Calculated properties

At the r²SCAN on HSE06 geometries level, S at the O position next to Cu at the Zn position in wurtzite ZnO (charge +1, spin 1, about Cs symmetry, nucleus: Cu with 3 O at 1.88 to 1.90 Å and 1 S at 2.24 Å, part of the defect and with the most spin) (remark: transition-metal guests' couplings missed their lab check; another electronic state than HSE06's; the orbital term is left out, and may be large) shows a dipolar ⁶³Cu hyperfine coupling A$_{dip}$ (A∥ = A$_{iso}$ + 2A_dip) of -17.6 MHz.